Calculated properties

ordered ZnSe0.5Te0.5 (space group P3m1) by PBEsol => average volume per atom 25 A^3/atom
ordered Ta1.5Nb2.5Pt (space group Amm2), shear strain of +1.2% between the [010] and [100] directions by HSE06 => density of states within about 0.2 eV of the Fermi energy 0.850 states/eV per atom, strain energy 0.518 meV/atom, tangential stress 0.643 GPa
Ag4Cd2InGa (space group Cmmm) by BEEF-vdW (remark: without LO-TO splitting) => top zone-centre optical mode 141 cm^-1
Be2HgZnSe4 (space group P3m1) by PBEsol => C13 40.29 GPa, C33 152.8 GPa, C44 22.38 GPa, Poisson's ratio νH in the Hill approximation 0.309, vL (polycrystal) 4.140 km s⁻¹, transverse sound velocity vt of the polycrystalline aggregate 2.175 km s⁻¹
Lu3Cu2AgO6 (space group C2/m) by HSE06 => maximum phonon frequency at Γ (simulation cell) 659.6 cm^-1, formation energy referenced to the R-3m phases of LuCuO2 and LuAgO2 13.70 meV/atom
ilmenite lithium metaniobate, +1% (11-20) biaxial strain by HSE06 => computed E_gap 5.6 eV; vs experimental value: unstrained LiNbO3 (trigonal, R3c): band gap = 4.2 eV (single crystal)
CuS (space group P63mc) by r2SCAN => unit-cell edge length a 3.636 Å, lattice constant c 24.10 Å, theoretical density 4.603 g cm⁻³, nearest-neighbor distance averaged over all atoms 2.234 Å, shortest S–X distance (X in the first shell) 2.229 Å, distance from S to its farthest first-shell neighbor 2.244 Å; vs experimental value: CuS (hexagonal, P63/mmc): density = 4.6 g/cm³ (298 K)
IrCu8 (space group I4/mmm), uniaxial strain ε = +1.5% along [110] by BEEF-vdW => average volume per atom 13 A^3/atom
Hf2TiS6 (space group R-3) by r2SCAN+D3(BJ) => maximum phonon frequency at Γ (simulation cell) 344.2 cm^-1
Cs4BeAs2 (space group R-3m) by MACE-MPA-0 (machine-learned potential) => C11 17.93 GPa, C12 10.95 GPa, C13 6.66 GPa, C33 30.73 GPa, C44 1.02 GPa
Cd6Te5Se (space group Cm) by LDA (remark: doubtful: the gap is so narrow that the bands may be inverted) => hole eff. mass (directional harmonic avg.) 0.092 m0
Ba3Mg2As4 (space group C2/m), at 3 GPa by r2SCAN => lowest zone-center optical phonon frequency (negative if imaginary) 61.81 cm^-1
YAlF6 (space group Fm-3m), +1.5% biaxial strain in the (001) plane by LDA => average volume per atom 15 A^3/atom
Ta3MoZn2C2 (space group P3m1) by PBEsol => average volume per atom 14 A^3/atom
Cu2Al3 (space group P-3m1) by HISS => average volume per atom 15 A^3/atom
NbRhNi (space group I4mm) by HSE06 => density of states within about 0.2 eV of the Fermi energy 0.319 states/eV per atom, Fermi-surface average of vF 4.792 10⁵ m/s